Q: What does PET-OMat-S (machine-learned potential) give for Cd8S5Se3 (space group P3m1)?
A: The volume per atom is 28 Å3/atom.

Q: What does PBEsol give for monoclinic silver lithium oxide AgLi7O4 (space group Cm)?
A: The formation enthalpy is -1.6 eV per atom.

Q: What does PBEsol give for Nb2Mo5 (space group Fmmm)?
A: The largest Mo–ligand distance in the first coordination shell is 3.204 Å.

Q: What does PBE+D3(BJ) give for trigonal Sn4S5Se3 (space group P3m1)?
A: The formation enthalpy is -0.5 eV per atom.

Q: What does PBE give for orthorhombic titanium tantalum vanadium silicide Ti2TaVSi4 (space group Pmm2) ((001)-plane biaxial strain: +1%)?
A: The lattice constant a is 2.955 Å, the unit cell dimension b is 8.304 Å, the c-axis length is 4.871 Å, the ρ is 6.112 g/cc, the ⟨d_NN⟩ is 2.635 Å and the minimum distance from Ti to its nearest neighbors is 2.640 Å.

Task: estimate the r2SCAN result for rhombohedral ruthenium cobalt platinum silicide Ru2Co2PtSi10 (space group R3m).
Answer: ρ 6.261 g/cc, ⟨d_NN⟩ 2.348 Å, lattice constant a 3.813 Å, c-axis length 50.30 Å and mean distance between the platinum site and the 8 closest atoms 2.493 Å

Task: estimate the PBE+D3(BJ) result for hexagonal TaNbS2Te2 (space group P-6m2).
Answer: formation enthalpy -0.7 eV per atom

Q: What does WC give for tetragonal calcium strontium hafnium oxide CaSrHf2O6 (space group P4/mmm) (under 3 GPa)?
A: The calculated smallest direct gap is 3.938 eV.

Q: What does LDA give for trigonal cadmium magnesium zinc oxide Cd3MgZn2O6 (space group P31m) (remark: doubtful: it includes the strain energy of another functional's geometry)?
A: The formation enthalpy is -1.6 eV per atom.

Q: What does Stillinger-Weber (force field) give for Cd2Zn2S3Se (space group R3m) (-1.5% uniaxial strain along [0001])?
A: The strain energy per atom is 1.722 meV atom⁻¹ and the applied uniaxial stress (σ > 0 for tension) is -1.609 GPa.

Q: What does PBE give for TaVNb2O10 (space group P1)?
A: The largest Nb–ligand distance in the first coordination shell is 2.241 Å.

Task: estimate the LDA result for ZrTiSi4 (space group Pmmn) (+2% biaxial strain in the (010) plane).
Answer: volume per atom 15 Å3/atom

Q: What does PBEsol give for Ti2NbCN2 (space group Imm2)?
A: The volume per atom is 10 Å3/atom.

Task: estimate the PBE result for Ba2FeTaO6 (space group P4/mmm) (no spin).
Answer: volume per atom 13 Å3/atom

Q: What does PBEsol give for trigonal Zn2SSe (space group P3m1) (-4.5% (0001) biaxial strain, out-of-plane dimension fixed)?
A: The m_e* is 0.15 m0.

Q: What does r2SCAN give for orthorhombic tungsten molybdenum carbide WMoC (space group Pna21)?
A: The formation enthalpy is -0.1 eV per atom.